With PBEsol, we obtain for Ti3WRu3Co (P4mm) a bulk modulus of 234 GPa. Calculations on orthorhombic FeCuNi₃ (No. 44) with PBEsol yield a density of 9.165 g/cm³, a mean distance to the nearest neighbour of 2.462 Å, a lattice constant a of 2.475 Å, a lattice constant b of 3.477 Å, a lattice constant c of 12.44 Å and a mean distance from the Cu site to its 12 nearest neighbours of 2.480 Å. Calculations on LiAgAlInS4 (I-4) (+1.5% shear strain between [001] and [100]) with DD-r2SCANH yield a calculated smallest direct gap of 3.733 eV. Calculations on tetragonal RbAgF₃ (No. 140) with WC yield a density of states within about 0.4 eV of the Fermi level of 0.265 states/eV per atom. Calculations on rhombohedral SnSb₃ (No. 166) (+2% strain along [112̄0], no Poisson relaxation) with LDA yield a density of states within about 0.2 eV of the Fermi level of 0.325 states/eV per atom. Calculations on orthorhombic CH₃SiNO (No. 62) (+2% biaxial strain parallel to (001), zero out-of-plane strain) with RS-DDH yield a calculated band gap of 9.41 eV. With B3PW91, we obtain for orthorhombic Ba₄NiSbO₈ (No. 65) a magnetic moment of 0.07 μB per atom. Calculations on U3Fe2NiAl3 (P-62m) with MACE-MPA-0 (machine-learned potential) yield a lowest optical phonon at the zone centre (negative if imaginary) of -84.62 cm⁻¹. Calculations on monoclinic BeCd₂SSe₂ (No. 8) with HSE06 yield a formation energy of -0.81 eV per atom. Calculations on hexagonal bismuth(III) fluoride (BiF₃) (No. 194) (under an applied pressure of 5 GPa) with r2SCANh yield an onset of strong absorption (10 per μm) of 6.838 eV, a reflectance at 589 nm of 9.196 %, a refractive index at 589 nm of 1.871, an extinction coefficient at 589 nm of 0.000, a refractive index at 193 nm of 2.495 and an extinction coefficient at 193 nm of 0.000. Experiment gives BiF3 (phase not stated) at ambient pressure a refractive index of 1.74 (at 589 nm). Calculations on In4GaSb5 (I-4) with r2SCAN yield a volume of 33.8 Å³ per atom. With r2SCAN, we obtain for monoclinic Cu₄PbSiS₄Se₂ (No. 8) (-1.2% (001) biaxial strain) a density of states within about 0.4 eV of the Fermi level of 0.315 states/eV per atom, an energy relative to the unstrained cell of 2.073 meV/atom and a mean in-plane stress, positive in tension of -1.390 GPa. Calculations on triclinic C₂H₇N₃O₂ (No. 2) (-1.2% (010) biaxial strain) with HSE06+D3 yield an electron effective mass of 3.17 electron masses. With HSE06, we obtain for orthorhombic Mg₅Ni₆Al (No. 71) a formation energy of -0.26 eV per atom. With r2SCAN, we obtain for anti-La2O3-type trimagnesium dinitride (+3% (112̄0) biaxial strain) a calculated band gap of 2.08 eV. Experiment gives unstrained Mg3N2 (anti-bixbyite, Ia-3) a band gap of 2.8 eV. With r2SCAN, we obtain for tetragonal GeV₂C₂Sn (No. 119) a density of states within about 0.2 eV of the Fermi level of 0.592 states/eV per atom, a spin polarisation near the Fermi level of 66.82 % and a largest spin moment on one atom of 1.430 μB. With HSE06+D3(BJ), we obtain for triclinic C₂₀H₁₀N₄O₂ (No. 2) an electron effective mass of 1.99 electron masses. With r2SCAN, we obtain for tetragonal Hf₂CrZn (No. 123) (with the lattice vectors of Ti₂CrZn) an elastic Debye temperature of 312.8 K. With r2SCAN+rVV10, we obtain for tetragonal MgInN (No. 129) a density of 5.327 g/cm³, a mean distance to the nearest neighbour of 2.175 Å, a lattice constant a of 3.066 Å, a lattice constant c of 10.16 Å and a mean distance from the Mg site to its 5 nearest neighbours of 2.183 Å. Calculations on tetragonal Ti₂RuNi₂Pt₅ (No. 123) with PET-OMat-S (machine-learned potential) yield a volume of 14.4 Å³ per atom. With PBEsol, we obtain for tetragonal FePt₆Pd (No. 139) a volume of 14.6 Å³ per atom. Calculations on Y6Co4AgAu (I4/mmm) with PBEsol yield a transverse speed of sound in a polycrystal of 2.212 km/s and an elastic Debye temperature of 274.2 K. Calculations on tetragonal Ti₂TaVN₂ (No. 99) (-1% (100) biaxial strain) with r2SCAN yield a reflectance at 589 nm of 54.08 %, a refractive index at 589 nm of 2.855, an extinction coefficient at 589 nm of 3.163, a refractive index at 193 nm of 1.715 and an extinction coefficient at 193 nm of 2.342. With PET-OMat-S (machine-learned potential), we obtain for Sc4Pd3In (R-3m) (remark: without LO-TO splitting) a highest zone-center phonon of 224 cm⁻¹.